Calculated properties

## clean Rh(111), C atom (in C2H5; bonded to 2 H and C, and to Rh of the surface) of the adsorbed product of the step ZnEt2 → ZnEt* + Et*, adsorbate coverage of 1.01 per nm²
r²SCAN+rVV10 results
remark: the product may have lower forms
shortest C–H bond length: 1.09 angstrom
max. C-H bond distance: 1.10 angstrom
r(C-C): 1.51 angstrom
bond length between adsorbate C and surface Rh: 2.08 angstrom
height above the topmost non-hydrogen atom of the adsorbate-free surface: 2.2 angstrom

## Hf0.5Zr0.5O2 in the tetragonal P42/nmc phase with 3.12% germanium and 3.12% titanium substitution on the cation sublattice, 0 GPa, Hf15Zr15GeTiO64 quasirandom supercell, single configuration
r2SCAN results
remark: the same calculation in r2SCAN+rVV10 missed its lab check; the cell is held, and may deform if free
average low-frequency dielectric constant at constant strain: 56.5
lowest principal static κ at fixed strain: 18.9
intermediate principal component of the static permittivity tensor (clamped): 70.2
largest eigenvalue of the static dielectric tensor at fixed strain: 80.4